DFT results

| crystal | space group | method | result |
|---|---|---|---|
| LuPtSn | F-43m | r²SCAN | net magnetic moment μ 0.00 μ_B/atom |
| Li3Br3(ClO2)2 | P2, no. 3 | r²SCAN+rVV10 | net magnetic moment μ 0.00 μ_B/atom |
| BiTaOF6 | Pnma, no. 62 | r²SCAN, on the structure from r²SCAN | optical relative permittivity at the r²SCAN level 3.09 |
| CuSiPS | Pmn21, no. 31 | HSE | calculated energy gap 1.00 eV |
| WO3 | Amm2, no. 38 | r²SCAN | net magnetic moment μ 0.00 μ_B/atom |
| Ti2Te3Se3O16 | R-3 | HSE | calculated direct band gap 4.00 eV; calculated band gap with SOC 3.99 eV; volumetric mass density 4.51 g/cm³; ΔE vs. competing phases 22 meV per atom |
| Sr2(C2HO4)2(C2O4)·2H2O | P21/c | HSE | calculated direct band gap 4.76 eV |
| Zr2AsTe2 | R-3m, no. 166 | r²SCAN | rms group velocity of electrons at the Fermi energy 6.31 10⁵ m/s; r2SCAN mean in-plane plasma frequency ωp,∥ 4.29 eV |